Computed values

Crystal; Symmetry; Method; Formation energy [eV/atom]
YAgTi2O6; I-42m; DFT-r2SCAN; -3.0
AuSbAsCl; P3m1, no. 156; PBE+D3(BJ); 0.0
Sr3ZrTi2O9; P4/mmm; MACE-MPA-0 (machine-learned potential); -3.3
ZnCd2MgS4; Cm, no. 8; vdW-DF-C09; -1.0